Q: What does DFT-HSE06 give for a lithium atom occupying an indium lattice site in α′-Ag3In (1 in 8) (remark: doubtful)?
A: The substitutional energy is -0.6 eV.

Q: What does DFT-HSE06 give for an antimony atom occupying a tantalum lattice site in C15 TaV2 (1 in 8)?
A: The substitutional energy is 0.1 eV.

Q: What does DFT-PBEsol give for Mo substituting for Zr (14-fold site) in Zr3GeN in Cmcm (1 in 18)?
A: The substitutional energy is 1.6 eV.

Task: estimate the r2SCAN+SOC result for a bismuth atom occupying a tellurium lattice site in Cu2NiZnTe4 in I-42m (1 in 16) (remark: doubtful: it includes the strain energy of another functional's geometry).
Answer: substitutional energy 1.0 eV

Task: estimate the SevenNet-l3i5 (machine-learned potential) result for a selenium atom occupying a sulfur lattice site (site 2 of 3) in Cr5S8 in C2/m (1 in 16) (remark: not the ground state).
Answer: substitutional energy 0.3 eV

Task: estimate the DFT-PBEsol result for a bismuth atom occupying a sulfur lattice site (site 3 of 3) in CdZn3S3Te in Cm (1 in 12).
Answer: substitutional energy 2.5 eV

Task: estimate the DFT-PBEsol result for a cerium atom occupying a lanthanum lattice site in SrLaIr in P3m1 (1 in 9).
Answer: substitutional energy 0.3 eV

Q: What does DFT-PBEsol give for a calcium atom occupying a magnesium lattice site in BaMgPdZn in R3m (1 in 8)?
A: The substitutional energy is 0.4 eV.

Q: What does r2SCAN+SOC give for a zinc atom occupying a silver lattice site in Zr2AuAg in I4/mmm (1 in 8) (remark: doubtful: it includes the strain energy of another functional's geometry)?
A: The substitutional energy is -0.5 eV.

Task: estimate the DFT-r2SCAN result for Se substituting for P in BaCu4P2 in C2/m (1 in 10).
Answer: substitutional energy -0.4 eV

Q: What does GAM give for a silicon atom occupying an antimony lattice site in LaAgSb in P63/mmc (1 in 12) (remark: doubtful: it relaxed to a cell whose proportions differ from the given one's by over 8%)?
A: The substitutional energy is 1.0 eV.

Task: estimate the DFT-r2SCAN result for an yttrium atom occupying a lanthanum lattice site in LaPd2Sb2 in Cmme (1 in 6).
Answer: substitutional energy 1.0 eV

Task: estimate the TM result for Se substituting for As (next to 4 In) in In4Ga3As3Sb4 in P1 (1 in 6) (remark: doubtful: it includes the strain energy of another functional's geometry).
Answer: substitutional energy -0.1 eV

Q: What does r2SCAN+SOC give for a vanadium atom occupying an iridium lattice site in A15 Nb3Ir (1 in 8) (remark: doubtful)?
A: The substitutional energy is 1.9 eV.

Task: estimate the DFT-r2SCAN result for a cadmium atom occupying a hafnium lattice site in HfNi2Si2 in I4/mmm (1 in 5).
Answer: substitutional energy 3.7 eV

Q: What does r2SCAN+SOC give for Pb substituting for Ga (next to 6 Ga, 1 Pd and 7 Ru) in Ru5PdGa6 in C2/m (1 in 12) (remark: doubtful: it includes the strain energy of another functional's geometry)?
A: The substitutional energy is 2.3 eV.

Q: What does SevenNet-l3i5 (machine-learned potential) give for Y substituting for Ta in Ta3Sn in Pm-3n (1 in 24)?
A: The substitutional energy is 0.8 eV.

Task: estimate the r2SCAN+D3(BJ) result for a chlorine atom occupying a sulfur lattice site (site 6 of 7) in TiMo3S7Se in Pm (1 in 28).
Answer: substitutional energy -1.0 eV

Task: estimate the DFT-r2SCAN result for Ag substituting for Cu in delafossite CuAlO2 in R-3m (1 in 16).
Answer: substitutional energy 0.6 eV

Task: estimate the DFT-r2SCAN result for a sodium atom occupying a potassium lattice site in K3B6O10Br in R3m (1 in 6).
Answer: substitutional energy 0.4 eV

Task: estimate the r2SCAN+rVV10 result for a lead atom occupying a silver lattice site in AgCuAsO4 in I-4 (1 in 4).
Answer: substitutional energy -1.3 eV

Q: What does r2SCAN+D3(BJ)-ATM+SOC give for a palladium atom occupying a silicon lattice site in B20 RuSi (1 in 16) (remark: doubtful: it includes the strain energy of another functional's geometry)?
A: The substitutional energy is 3.1 eV.

Task: estimate the DFT-PBEsol result for an antimony atom occupying a selenium lattice site (next to 2 Cd, 1 Hg and 1 Zn) in Cd3Hg3Zn2Se8 in Cmm2 (1 in 16).
Answer: substitutional energy 1.8 eV

Task: estimate the PET-OMat-S (machine-learned potential) result for Ga substituting for Ge (8-fold site) in La2ScRh4Ge3 in C222 (1 in 9).
Answer: substitutional energy 0.3 eV